Calculated properties

Hf(OMe)4 adsorbed on bare W(110), non-dissociative adsorption, θ = 0.88 nm⁻²; vdW-DF2; shortest bond from adsorbate Hf to surface W 2.84 Å